Calculated properties

With r²SCAN+rVV10//rev-vdW-DF2, we obtain for Al(dmap)Cl2 adsorbed on Al-terminated Ni2Al3(10-11) (dmap: 1-dimethylamino-2-propoxide) (remark: the same calculation in rev-vdW-DF2 missed its lab check on binding energies) a ΔG of adsorption at 200 °C and a pressure of 10 Pa, harmonic adsorbate model of -0.78 eV, a ΔG of adsorption at 300 °C and a pressure of 10 Pa, harmonic adsorbate model of -0.50 eV and a ΔG of adsorption at 400 °C and a pressure of 10 Pa, harmonic adsorbate model of -0.22 eV.

Calculations on Al(Me-amd)(C2H5)2 adsorbed on Al/Ru-terminated RuAl(110) (Me-amd: N,N'-dimethylacetamidinate) with rev-vdW-DF2 (remark: this method missed its lab check on binding energies) yield a ΔG of adsorption at 200 °C and a pressure of 10 Pa, harmonic adsorbate model of -0.64 eV, a ΔG of adsorption at 300 °C and a pressure of 10 Pa, harmonic adsorbate model of -0.27 eV and a ΔG of adsorption at 400 °C and a pressure of 10 Pa, harmonic adsorbate model of 0.09 eV.